* NiAs-type TiS, Zr replacing Ti, 1 in 18: MS-PBEl (remark: doubtful: it includes the strain energy of another functional's geometry) energy of substitution -0.09 eV
* Ir6Hf5Mg [C2/m, No. 12]: DFT (LDA) density of electronic states g(E) within roughly 0.4 eV on either side of the Fermi level 0.612 states/eV per atom
* orthorhombic SnPd2, W replacing Sn, 1 in 8: PET-MAD-S 1.6 (machine-learned potential) energy of substitution 2.59 eV
* HfPtGe [P31m], Pd substituting for Pt, 1 in 9: DFT-HSE06 density of electronic states g(E) within roughly 0.4 eV on either side of the Fermi level 0.275 states/eV per atom